a mean-field microkinetic model on r²SCAN+rVV10//rev-vdW-DF2 (worse than guessing on published processes) predicts that thermal ALD of CuAl on Al/Cu-terminated η2-CuAl(001) (axes b < c < a) from Cu(hfac)(cod), then AlH(CH3)2 (doses: 10 Pa for 2 s then 100 Pa for 10 s, with 5 s purges, cod: 1,5-cyclooctadiene, hfac: hexafluoroacetylacetonate) (remark: this model missed its lab check; the precursor already loosens a ligand as it lands; the model has no sink for the precursor's carbon, so any that stays limits growth; some by-products' volatility is assumed; saturation is unsure, as dense layers rebuild the surface; the cycles deposit an excess of the co-reactant's metal, off the film's composition, with solid Al2O3 favoured; the co-reactant alone keeps depositing its own metal) has a net Al deposition per ALD cycle at 400 °C of 920000 atoms/nm² and a net Cu deposition per ALD cycle at 400 °C of 0.35 atoms/nm². a mean-field microkinetic model on rev-vdW-DF2 (worse than guessing on published processes) gives thermal ALD of NiAl on Al-terminated NiAl(100) using NiCp(NO) and AlH(CH$_3$)$_2$ dosed in that order (doses: 10 Pa for 2 s then 100 Pa for 10 s, with 5 s purges) (remark: this model missed its lab check; growth from the precursor alone may be false; the precursor already loosens a ligand as it lands; the model has no sink for the precursor's carbon, so any that stays limits growth; saturation is unsure, as dense layers rebuild the surface; no growth of NiAl, with solid AlN favoured; that may be false, as this functional puts deposition too far uphill; the co-reactant alone keeps depositing its own metal) a net Al deposition per ALD cycle at 100 °C of 0.00 atoms/nm² and a net Ni deposition per ALD cycle at 100 °C of 0.00 atoms/nm². a mean-field microkinetic model on rev-vdW-DF2 (worse than guessing on published processes) gives Ni$_2$Al$_3$ thermal ALD (Ni(PF$_3$)$_4$/purge/AlH$_3$(N(CH$_3$)$_3$)/purge) on Al-terminated Ni$_2$Al$_3$(10$\bar{1}$1) (doses: 10 Pa for 2 s then 100 Pa for 10 s, with 5 s purges) (remark: this model missed its lab check; the cycles deposit an excess of the co-reactant's metal; the co-reactant alone keeps depositing its own metal) a net Al deposition per ALD cycle at 100 °C of 6700 atoms/nm² and a net Ni deposition per ALD cycle at 100 °C of 0.00 atoms/nm². a mean-field microkinetic model on optB88-vdW//rev-vdW-DF2 (worse than guessing on published processes) gives thermal ALD of CuAl2 on Al/Cu-terminated θ-CuAl2(101) from [CuI]3, then AlH(CH3)2 (doses: 10 Pa for 2 s then 100 Pa for 10 s, with 5 s purges) (remark: this model missed its lab check; growth may be false or begin too cold, as the functionals may put it too far downhill; growth from the precursor alone may be false; saturation is unsure, as dense layers rebuild the surface; unlimited, CVD-like growth from an endless supply of gas, with solid CuI favoured; the amount may depend on the film's assumed reach; the co-reactant alone keeps depositing its own metal; the outcome rests on a by-product's vapour pressure, which is very unsure) a net Al deposition per ALD cycle at 100 °C of 110 atoms/nm² and a net Cu deposition per ALD cycle at 100 °C of 75 atoms/nm². a mean-field microkinetic model on r²SCAN+rVV10//rev-vdW-DF2 (worse than guessing on published processes) predicts that thermal ALD of IrAl on Al/Ir-terminated IrAl(110) from Ir(EtCp)(cod), then AlCl3, then H2 (doses: 10 Pa for 2 s then 100 Pa for 10 s then 100 Pa for 10 s, with 5 s purges, cod: 1,5-cyclooctadiene) (remark: this model missed its lab check; the model has no sink for the precursor's carbon, so any that stays limits growth; no growth of IrAl; that may be false, as this functional puts deposition too far uphill) has a net Al deposition per ALD cycle at 300 °C of 0.035 atoms/nm² and a net Ir deposition per ALD cycle at 300 °C of 0.035 atoms/nm².